Computed values

| compound | symmetry | system | theory | remark | vacuum work function [eV] |
|---|---|---|---|---|---|
| Mo4WNb(100) slab | Cmm2, orthorhombic | 9.5 Å thick | HSE06 | - | 3.96 |
| ZrYGe(100) slab | P4/nmm, tetragonal | 16.5 Å thick | r²SCAN+SOC | - | 3.55 |
| Pt6Ni5Al | C2/m | (100) surface, 19.4 Å film | HSE06 | doubtful | 4.70 |
| PtSeTe(001) slab | P21/m, monoclinic | 13.6 Å thick | HSE06 | - | 5.03 |
| Pt3GeBi5 | - | (10-10) slab, ~11 Å thick, indexed on the ordered crystal's axes, outermost Bi replaced by As | TASK | - | 4.67 |
| Zn4Pt5W(110) slab | P4/mmm, tetragonal | 5.9 Å thick | PBEsol | - | 4.90 |
| AlRu2Si(110) slab | P4/mmm, tetragonal | 8.3 Å thick | HSE06 | - | 4.75 |
| TiTaW2 | F-43m | (110) surface, 4.5 Å film | r2SCAN | - | 4.53 |